According to PBEsol, neutral Pt on the Si site in Ti5Pt5Ge3Si2 (space group Imm2, orthorhombic) (30-atom cell) (remark: doubtful: the moment doesn't fit the electron count, so bands are partly filled on this k-mesh) has a total spin moment m_s of the cell of 0.702 μB and a largest local spin magnetic moment μ_spin of 0.088 μB.
At the r²SCAN level, a neutral Al interstitial in ScZr9Al2 (space group P4/mmm) (24-atom cell) shows a largest displacement magnitude among host-lattice atoms of 0.986 Å.
According to r²SCAN, a (0001)-oriented Co2Pt3Ni surface (space group P-3m1, trigonal) (6.4 Å film) has an average nearest-neighbor distance ⟨d_NN⟩ of 2.564 Å, a geometric slab thickness excluding atomic radii of 4.171 Å and a closest atom–atom distance of 2.528 Å.
At the r²SCAN level, zinc-blende GaAs (space group F-43m, cubic) shows an a of 5.669 Å. As measured, GaAs (F-43m) has a = 5.66 Å (zincblende, 298 K).
According to r²SCAN, LaPd4In2 (space group I4/mmm, tetragonal) has a DOS within ~0.2 eV of E_F of 0.435 states/eV per atom.
According to WC, a neutral S vacancy (site 1 of 2) in Zn7S3Te4 (space group Imm2, orthorhombic) (28-atom cell) has a theoretical largest energy gap near the Fermi level of 0.844 eV and a theoretical HOMO-LUMO energy gap ΔE_HL of 0.844 eV.
According to r²SCAN, a neutral Sb vacancy in HfSbTe (space group C2/m, monoclinic) (30-atom cell) has a mean outward displacement of first-shell atoms from the defect site of -0.008 Å and a largest displacement magnitude among host-lattice atoms of 0.599 Å.
At the r2SCAN+SOC level, a neutral Sc vacancy (next to 3 As, 2 S and 1 Se) in Sc6As3SeS2 (space group C2/m, monoclinic) (36-atom cell) shows a DOS within ~0.4 eV of E_F of 0.316 states/eV per atom.
At the HSE06 level, Ba2Ir2BGe2 (space group C2/m, monoclinic) (remark: doubtful: it includes the strain energy of another functional's geometry) shows a formation enthalpy of -0.7 eV per atom.
At the HISS level, the (001) surface of YPt4Ge (space group Pmma) (13.7 Å film) shows an electron work function of 3.9 eV.
At the SevenNet-l3i5 (machine-learned potential) level, Si substituting for Ge (site 2 of 3) in Ti3Ta3Ge4 (space group C2, monoclinic) (1 in 12) shows a substitution energy E_sub of -0.4 eV.
According to HSE12+SOC, the (100) surface of YCu2Zn (space group Pnma) (10.2 Å film) has an electron work function of 4.0 eV.
According to PBEsol, Te substituting for Cl in Sb4O5Cl2 (space group P21/c, monoclinic) (1 in 8) has a total spin moment m_s of the cell of 0.999 μB and a largest local spin magnetic moment μ_spin of 0.369 μB.
According to r²SCAN, ZrPtGa2 (space group Pnma, orthorhombic) has an average volume per atom of 17 Å3/atom.
According to vdW-DF3-opt1, the (110) surface of YScPd2 (space group Fm-3m) (9.5 Å film) has an electron work function of 3.4 eV.
According to r²SCAN, SrCa5S6 (space group C2/m, monoclinic) has a formation enthalpy of -2.5 eV per atom.
At the r²SCAN level, a (0001)-oriented Mg3Hf3Zr surface (space group P63/m, hexagonal) (4.9 Å film) shows a surface energy of 1.3 J m-2.
At the HSE12s level, In2Al5P3As4 (space group R3m, rhombohedral) shows a theoretical largest energy gap near the Fermi level of 1.897 eV and a theoretical HOMO-LUMO energy gap ΔE_HL of 1.897 eV.
According to PET-OMat-S (machine-learned potential), BaRu2Ge2 (space group Fddd, orthorhombic) has an average volume per atom of 22 Å3/atom.
At the LDA+U level, a (10-10)-oriented KFeMo2O8 surface (space group P-3m1, trigonal) (9.8 Å film) (remark: doubtful: it includes the strain energy of another functional's geometry) shows a surface energy of 2.1 J m-2.
According to HSE06, Mn substituting for Si in hexagonal WSi2 (1 in 18) (remark: doubtful: the cell isn't fully relaxed) has a theoretical HOMO-LUMO energy gap ΔE_HL of 0.000 eV, a total spin moment m_s of the cell of 4 μB and a largest local spin magnetic moment μ_spin of 3.927 μB.
According to HSE06, a (100)-oriented NbRu3 surface (space group I4/mmm, tetragonal) (7.7 Å film) has a DOS within ~0.2 eV of E_F of 0.745 states/eV per atom.
According to PBEsol, W substituting for Sb in Y8Sb3Te4S (space group R-3m, rhombohedral) (1 in 6) has a DOS within ~0.4 eV of E_F of 0.499 states/eV per atom.
According to r²SCAN, a (001)-oriented Pt2Ni surface (space group I41/amd, tetragonal) (22.8 Å film) has a surface energy of 2.4 J m-2.
According to sX-LDA, a (11-20)-oriented Rb4BeP2 surface (space group R-3m, rhombohedral) (14.4 Å film) has an electron affinity χ of 2.1 eV.
According to r²SCAN, Ba3NiRu2Ir3As6 (space group F222, orthorhombic) has a DOS within ~0.4 eV of E_F of 0.544 states/eV per atom.
At the PET-OMat-S (machine-learned potential) level, a (110)-oriented Hf3Se surface (space group Cmcm, orthorhombic) (10.1 Å film) shows a surface energy of 1.5 J m-2.
At the r²SCAN level, UPO4Cl (space group Cmcm, orthorhombic) shows a largest local spin magnetic moment μ_spin of 1.991 μB.
According to vdW-DF3-opt1, a (100)-oriented SrAuBi2 surface (space group P4/nmm, tetragonal) (7.1 Å film) has a DOS within ~0.2 eV of E_F of 0.712 states/eV per atom.
At the r²SCAN level, Pb2Sn2Se2STe (space group Pmm2) shows an average volume per atom of 29 Å3/atom.
According to vdW-DF2, Cu substituting for Ag in B11 TiAg (space group P4/nmm, tetragonal) (1 in 16) has a DOS within ~0.4 eV of E_F of 0.704 states/eV per atom.
At the GW (G0W0 from r2SCAN) level, Bi substituting for Mg (site 2 of 2) in MgS (space group Pmmn, orthorhombic) (1 in 24) shows a theoretical largest energy gap near the Fermi level of 2.031 eV and a theoretical HOMO-LUMO energy gap ΔE_HL of 2.031 eV.